Calculated properties

## Sb (single atom) / free-standing pristine 1L 1T-ZrS2, at the preferred binding site
r2SCAN+rVV10 results
remark: the spin state depends on the k-mesh
Hirshfeld atomic spin moment, Sb: 1.74 μ_B
total spin magnetic moment: 3 μ_B